Calculated properties

| Formula | Symmetry | System | Theory | Calculated band-gap energy [eV] |
|---|---|---|---|---|
| BiPS4 | I-4 | on the lattice of InPS4 | HSE03 | 0.74 |